Simulation summary

At the r2SCAN+rVV10 + harmonic transition-state theory on rescaled rev-vdW-DF2 geometries and vibrations level, outward O diffusion at CoSi2(110) (Co/Si termination) (from the preferred subsurface site in the top 2.15 Å to the preferred adsorption site, at 1.2 O atoms per nm²) (remark: not checked against measurements; a lower route may have been missed) shows a base-10 logarithm of the rate constant in s⁻¹ at 200 °C of 3.3, a base-10 logarithm of the rate constant in s⁻¹ at 300 °C of 5.0 and a base-10 logarithm of the rate constant in s⁻¹ at 400 °C of 6.1.

At the BEEF-vdW + harmonic transition-state theory on rescaled rev-vdW-DF2 geometries and vibrations level, P diffusion toward the bulk at the Si/Ti-terminated (131) face of TiSi2 in the C54 phase (axis order a < b < c, 1.4 P·nm⁻², most stable surface site → most stable subsurface site within the first 2.15 Å) (remark: not checked against measurements; the saddle leads to a state with a displaced host atom) shows a base-10 logarithm of the rate constant in s⁻¹ at 200 °C of -31.1, a base-10 logarithm of the rate constant in s⁻¹ at 300 °C of -23.5 and a base-10 logarithm of the rate constant in s⁻¹ at 400 °C of -18.2.

At the transition-state theory on r2SCAN+rVV10 level, the reaction Se-Se + CH3OH → Se-OCH3 + H-Se of one molecule with one Se-Se bond in a-GeSe2 (at one 2.36 Å bond picked for a low transition state, with the attacked Se bonded to 1 Ge and 1 Se, and the leaving Se to 1 Se and 1 Ge at an angle of 101° to the bond) (remark: not checked against measurements; a learned potential made the glass; may be several orders of magnitude too high; a higher saddle may lie on the way; no tunnelling or back reaction) shows a log10 of the rate constant in s⁻¹ from the pre-reaction complex at 25 °C of -14.3 and a log10(r/s⁻¹) for the per-bond rate r at 25 °C and an equilibrium gas pressure of 1 bar of -16.9.

According to BEEF-vdW + harmonic transition-state theory on rescaled rev-vdW-DF2 geometries and vibrations, diffusion of subsurface H toward the Rh(100) surface (the least strongly bound of 15.5 H/nm² adsorbed atoms (9 per cell), the others staying on the surface, from its preferred site 2.15 to 4.3 Å below the surface up to its preferred site in the top 2.15 Å, without quantum tunnelling) (remark: not checked against measurements) has a base-10 logarithm of the rate constant in s⁻¹ at 200 °C of 7.5, a base-10 logarithm of the rate constant in s⁻¹ at 300 °C of 8.4 and a base-10 logarithm of the rate constant in s⁻¹ at 400 °C of 9.1.

At the rev-vdW-DF2 + harmonic transition-state theory level, inward F diffusion at the tetragonal MoSi2(110) surface with Mo/Si termination (F coverage 1.9 nm⁻², inward, lowest-energy surface site → lowest-energy site at 2.15–4.3 Å depth) (remark: not checked against measurements; rough, as the saddle is mainly a motion of other atoms; the saddle leads to a state with a displaced host atom) shows a base-10 logarithm of the rate constant in s⁻¹ at 200 °C of -46.3, a base-10 logarithm of the rate constant in s⁻¹ at 300 °C of -36.2 and a base-10 logarithm of the rate constant in s⁻¹ at 400 °C of -29.1.